Computed values

crystal; space group; system; theory; remark; E_surf [J/m^2]
orthorhombic AgHg₂GaS₄; Pmn2₁, #31; (2 3 0) surface; r2SCAN+rVV10; perhaps lowered by a distortion; 0.40
trigonal Cd₂SeS; P3m1, #156; (11-20) surface; r²SCAN; -; 0.36
tetragonal TaNbO₄; I4₁, #80; (1 0 0) surface; r²SCAN; -; 1.34
hexagonal Pt₃Tl₂; P6₃/mmc, #194; (0001) surface; r²SCAN; -; 0.85
hexagonal Ta₂Mn₃Ir; P6₃/mmc, #194; (11-20) surface; r²SCAN; -; 2.50
hexagonal LaPt₅; P6/mmm, #191; (11-20) surface; r²SCAN; -; 1.74
orthorhombic FeZn₂; Cmcm, #63; (0 1 1) surface; r²SCAN; perhaps lowered by a distortion; 1.39
Li2C2O4; P21/c; (11-1) surface; r²SCAN; -; 0.32
hexagonal PtAs; P6₃/mmc, #194; (20-23) surface; r²SCAN; -; 0.59
orthorhombic Sc₅Si₆; Cmmm, #65; (1 5 1) surface; r²SCAN; -; 1.22
tetragonal NaCaAs; P4/nmm, #129; (1 0 3) surface; r2SCAN+rVV10; perhaps lowered by a distortion; 0.47
rhombohedral KPrO₂; R-3m, #166; (0001) surface; r²SCAN; -; 0.65
trigonal YCrTeO₆; P-31c, #163; (10-13) surface; r2SCAN+U; may be polar; 1.37
tetragonal Mg₂ZrSn; P4/nmm, #129; (1 0 2) surface; r²SCAN; -; 0.87
orthorhombic Cu₉Al₂₇As₁₈Se₁₇S; Pmm2, #25; (0 1 0) surface; r²SCAN; may be polar; 0.73
triclinic Zr₆RuO; P-1, #2; (1 -1 0) surface; r²SCAN; -; 1.85
Cu8Mg4Ge4Te15Cl; Cm; (001) surface; GGA-PBEsol; -; 0.33
orthorhombic Ag₂CdGeS₄; Pna2₁, #33; (0 1 1) surface; r²SCAN; -; 0.40
Zr4SiN2; Cmcm; (023) surface; GGA-PBEsol; -; 2.05
cubic LuCu₆O₈; Fm-3m, #225; (3 3 1) surface; r2SCAN+U+rVV10; -; 1.17
rhombohedral PbMgO₃; R3c, #161; (10-14) surface; r²SCAN; may be polar; 1.41
trigonal SrZn₂Sb₂; P-3m1, #164; (10-11) surface; r²SCAN; -; 0.33
orthorhombic MgSeO₄; Cmcm, #63; (1 1 2) surface; r2SCAN+rVV10; -; 0.73
orthorhombic Mg₃Pd₃Au₂; Pbam, #55; (0 3 1) surface; r²SCAN; -; 1.25